At the r2SCAN meta-GGA level, Sr5(BO3)3Br (#20) shows an electron density of states mass of 0.51 m_e, an effective density of conduction states at 300 K of 9.3e+18 per cm³, a distance to the next conduction band of 0.92 eV, a hole mass of 3.2 m_e, a hole density of states mass of 5.1 m_e and an effective density of valence states at 300 K of 2.9e+20 per cm³.

According to r2SCAN meta-GGA, Fe3B (#63) has a nearest neighbours (Fe–B) of 2.10 Å.

At the r2SCAN+U level, BiMnO(PO4) (#2) shows a bulk modulus of 68 GPa.

At the r2SCAN meta-GGA level, La2MgIn2 (#127) shows an energy of formation of -0.5 eV/atom.